Simulation summary

crystal	symmetry	theory	average electron effective mass [mₑ]
BeMg2SeTe2	No. 44	DFT (r2SCAN)	0.41